First-principles data

[optB88-vdW//rev-vdW-DF2] Cp adsorbed on Ru(0001) (remark: the same calculation in rev-vdW-DF2 missed its lab check): E_form using CH4 gas and H2 gas as references = 3.69 eV
[optB88-vdW//rev-vdW-DF2] SiHOC(CH3)(CHC(CH3)(O)) adsorbate on Mo(110) (remark: the same calculation in rev-vdW-DF2 missed its lab check): formation energy with CH4(g), H2O(g), SiH4(g) and H2(g) as reference species = 1.50 eV
[HSE06] interstitial H2 in low-density a-InGaZnO4 (4.75 g/cm³), mean over sites beside voids, Fermi level at the conduction band minimum, against H2 gas (remark: a learned potential made the glass; not checked against measurements): formation energy E_f of the intact H2 molecule with charge 0 = -0.09 eV
[optB88-vdW//rev-vdW-DF2] atomic O adsorbed on Rh(111) precovered with 6.0 CH3C per nm², 1.01 nm² cell (remark: the same calculation in rev-vdW-DF2 missed its lab check on clean surfaces): E_form using H2O gas and H2 gas as references = 0.43 eV, weakening of adsorption relative to the clean surface (positive if weaker) = 0.27 eV